crystal & case & method & remark & result \\
\hline
bare Rh(111) surface & Cl atom (bonded to Al, and to Rh of the surface) of intact adsorbed AlMe2Cl, surface coverage 1.01 nm⁻² & r2SCAN ΔSCF on r2SCAN+rVV10 geometries & its lab check passed, but had no case like this; partly dissociated, with a bond stretched by over 18%; at best metastable, as a reacted form is lower & core-level Cl 2p3/2 binding energy (from the Fermi level, calibrated to one measured line) 198.52 eV \\
pristine RuAl (110) facet & Cl atom (bonded to Si, and to Ru of the surface) of intact adsorbed SiMe3Cl, surface coverage 1.00 nm⁻² & RPBE ΔSCF on r2SCAN+rVV10 geometries & its lab check passed, but had no case like this; at best metastable, as a reacted form is lower & core-level Cl 2p3/2 binding energy (from the Fermi level, calibrated to one measured line) 199.91 eV \\
a-Al2O3 (7.2 F/nm²) & Cl atom (bonded to Ta; Cl-Ta 2.33 Å) of intact adsorbed TaCl5, surface coverage 0.90 nm⁻² & r2SCAN ΔSCF on r2SCAN+rVV10 geometries & its lab check passed, but had no case like this; one small patch, and a learned potential made the glass; the surface is metastable, as it has a lower form; a bond of the surface opens & core-level Cl 2p3/2 binding energy (from the vacuum level of the adsorbate-free surface, calibrated to one measured line) 204.75 eV \\
hydroxylated (-111) face of monoclinic-phase ZrO2 bearing 4.5 bridging OH groups per square nanometer & Cl atom (in Cl3Hf; bonded to Hf, and to Zr of the surface; accepting an H bond from O) of the adsorbed product of the step O-H* + HfCl4 → O-HfCl3* + HCl, surface coverage 0.75 nm⁻² & PBEsol ΔSCF on r2SCAN+rVV10 geometries & its lab check passed, but had no case like this; the product may have lower forms & core-level Cl 2p3/2 binding energy (from the vacuum level of the adsorbate-free surface, calibrated to one measured line) 203.49 eV \\
pristine TiN (100) facet & Cl atom (bonded to Zr, and to Ti of the surface; one of 4 alike) of intact adsorbed ZrCl4, surface coverage 0.86 nm⁻² & PBEsol ΔSCF on r2SCAN+rVV10 geometries & its lab check passed, but had no case like this & core-level Cl 2p3/2 binding energy (from the Fermi level, calibrated to one measured line) 199.38 eV \\
bare MgO(100) & Cl atom (bonded to Si, and to Mg of the surface; one of 4 alike) of intact adsorbed SiCl4, coverage 0.71 per nm² & HSE06 ΔSCF on r2SCAN+rVV10 geometries & its lab check passed, but had no case like this; a bond of the surface opens & core-level Cl 2p3/2 binding energy (from the vacuum level of the adsorbate-free surface, calibrated to one measured line) 203.83 eV \\
Ru(0001), with a quarter layer of O in hcp hollows (2×2) & Cl atom (bonded to H, and to Ru of the surface; donating an H bond to O) of intact adsorbed HCl, coverage 0.99 per nm² & r2SCAN ΔSCF on r2SCAN+rVV10 geometries & at best metastable, as a reacted form is lower & core-level Cl 2p3/2 binding energy (from the Fermi level, calibrated to one measured line) 200.36 eV \\
pristine NiAl (110) facet & Cl atom (bonded to 2 Ni and Al of the surface) of reacted ClF3 (split into Cl (on Al and Ni) and 3 × F (on Al)), surface coverage 1.08 nm⁻² & r2SCAN ΔSCF on r2SCAN+rVV10 geometries & its lab check passed, but had no case like this; other products may be lower & core-level Cl 2p3/2 binding energy (from the Fermi level, calibrated to one measured line) 198.97 eV \\
clean monoclinic HfO2(-111) slab & Cl atom (in Cl3Si; bonded to Si, and to Hf of the surface; one of 2 alike) of reacted SiCl4 (split into Cl3Si (on Hf and O) and Cl (on Hf)), surface coverage 0.76 nm⁻² & PBEsol ΔSCF on r2SCAN+rVV10 geometries & its lab check passed, but had no case like this; other products may be lower & core-level Cl 2p3/2 binding energy (from the vacuum level of the adsorbate-free surface, calibrated to one measured line) 205.72 eV \\
β-Si3N4(0001) with 6.0 NH2 and 6.0 NH per nm² & Cl atom (bonded to Zr; accepting an H bond from N; one of 3 alike) of intact adsorbed ZrCl4, coverage 0.67 per nm² & r2SCAN ΔSCF on r2SCAN+rVV10 geometries & its lab check passed, but had no case like this & core-level Cl 2p3/2 binding energy (from the vacuum level of the adsorbate-free surface, calibrated to one measured line) 203.42 eV \\
amorphous SiO2 with 4.1 OH per nm² & Cl atom (in Cl2Zr; bonded to Zr; one of 2 alike) of the adsorbed product of the step O-H* + O-ZrCl3* → (O)2ZrCl2* + HCl (earlier: ZrCl4 binds at O-H and loses Cl as HCl), coverage 0.69 per nm² & r2SCAN ΔSCF on r2SCAN+rVV10 geometries & its lab check passed, but had no case like this; one small patch, and a learned potential made the glass; the surface is metastable, as it has a lower form; the product may have lower forms & core-level Cl 2p3/2 binding energy (from the vacuum level of the adsorbate-free surface, calibrated to one measured line) 205.19 eV \\
Si(100)-(2×1) with two Cl atoms per dimer, one at each end & surface Cl atom (bonded to Si; 1.1 Å below the adsorbate-free surface's top heavy atom) beside intact adsorbed imidazole, surface coverage 0.85 nm⁻² & HSE06 ΔSCF on r2SCAN+rVV10 geometries & a bond of the surface opens & core-level Cl 2p3/2 binding energy (from the vacuum level of the adsorbate-free surface, calibrated to one measured line) 202.73 eV \\
bare Cu(100) surface & Cl atom (bonded to 4 Cu of the surface) of reacted MoO2Cl2 (split into ClMoO2 (on Cu) and Cl (on Cu)), surface coverage 0.99 nm⁻² & PBEsol ΔSCF on r2SCAN+rVV10 geometries & its lab check passed, but had no case like this; other products may be lower & core-level Cl 2p3/2 binding energy (from the Fermi level, calibrated to one measured line) 198.77 eV \\
pristine AlN (10-10) facet & Cl atom (bonded to Mo, and to Al of the surface) of intact adsorbed MoO2Cl2, surface coverage 1.08 nm⁻² & PBEsol ΔSCF on r2SCAN+rVV10 geometries & its lab check passed, but had no case like this; partly dissociated, with a bond stretched by over 18%; at best metastable, as a reacted form is lower & core-level Cl 2p3/2 binding energy (from the vacuum level of the adsorbate-free surface, calibrated to one measured line) 204.22 eV \\
hydroxylated β-Ga2O3(010) (5.8 terminal OH/nm², 5.8 bridging OH/nm²) & Cl atom (in Cl3Hf; bonded to Hf; one of 2 alike) of the adsorbed product of the step O-H* + HfCl4 → O-HfCl3* + HCl, surface coverage 0.73 nm⁻² & PBEsol ΔSCF on r2SCAN+rVV10 geometries & its lab check passed, but had no case like this; the product may have lower forms & core-level Cl 2p3/2 binding energy (from the vacuum level of the adsorbate-free surface, calibrated to one measured line) 203.75 eV \\
NiSi(010) (clean surface, Pnma indexing, b = shortest axis) & Cl atom (bonded to Si, and to Si of the surface) of intact adsorbed SiMeCl3, surface coverage 0.89 nm⁻² & RPBE ΔSCF on r2SCAN+rVV10 geometries & its lab check passed, but had no case like this; the thin slab distorts; the surface is metastable, as it has a lower form; at best metastable, as a reacted form is lower & core-level Cl 2p3/2 binding energy (from the Fermi level, calibrated to one measured line) 199.69 eV \\
fluorinated wurtzite ZnO(10-10), with 11.9 F per nm² & Cl atom (in Cl3Hf; bonded to Hf) of reacted HfCl4 (split into Cl3Hf (on F, O and Zn) and Cl (on Zn)), coverage 0.75 per nm² & PBEsol ΔSCF on r2SCAN+rVV10 geometries & its lab check passed, but had no case like this; the surface is metastable, as it has a lower form; other products may be lower & core-level Cl 2p3/2 binding energy (from the vacuum level of the adsorbate-free surface, calibrated to one measured line) 205.02 eV \\
Ir(111)-(2×2) with 0.25 ML of O in fcc sites & Cl atom (bonded to W; Cl-W 2.31 Å) of intact adsorbed WCl5, surface coverage 0.98 nm⁻² & PBEsol ΔSCF on r2SCAN+rVV10 geometries & its lab check passed, but had no case like this; a bond of the surface opens & core-level Cl 2p3/2 binding energy (from the Fermi level, calibrated to one measured line) 197.91 eV \\
bare Mo(110) surface & Cl atom (bonded to 3 Mo of the surface) of adsorbed atomic Cl, surface coverage 0.89 nm⁻² & PBEsol ΔSCF on r2SCAN+rVV10 geometries & - & core-level Cl 2p3/2 binding energy (from the Fermi level, calibrated to one measured line) 199.43 eV \\
(111)-oriented CoSi2 with a bare surface ending in the atomic planes Si, Co, Si & Cl atom (bonded to Ti; Cl-Ti 2.22 Å) of intact adsorbed TiCl4, surface coverage 0.91 nm⁻² & PBEsol ΔSCF on r2SCAN+rVV10 geometries & its lab check passed, but had no case like this; at best metastable, as a reacted form is lower & core-level Cl 2p3/2 binding energy (from the Fermi level, calibrated to one measured line) 198.25 eV \\
amorphous InGaZnO4 with 6.9 OH per nm² & Cl atom (in Cl5Si2; bonded to Si; one of 5 alike) of the adsorbed product of the step O-H* + Si2Cl6 → O-Si(SiCl3)Cl2* + HCl (SiCl3 = trichlorosilyl), coverage 0.86 per nm² & HSE06 ΔSCF on r2SCAN+rVV10 geometries & its lab check passed, but had no case like this; one small patch, and a learned potential made the glass; the surface is metastable, as it has a lower form; the product may have lower forms & core-level Cl 2p3/2 binding energy (from the vacuum level of the adsorbate-free surface, calibrated to one measured line) 205.15 eV \\
TiSi2(001) (Strukturbericht C54, clean surface) & Cl atom (in Cl2Si2; bonded to Si; one of 2 alike) of reacted Si2Cl6 (split into Cl2Si2 (on Si and Ti), 3 × Cl (on Ti) and Cl (on Si and Ti)), surface coverage 0.64 nm⁻² & r2SCAN ΔSCF on r2SCAN+rVV10 geometries & its lab check passed, but had no case like this; the thin slab distorts; the surface is metastable, as it has a lower form; other products may be lower & core-level Cl 2p3/2 binding energy (from the Fermi level, calibrated to one measured line) 198.80 eV \\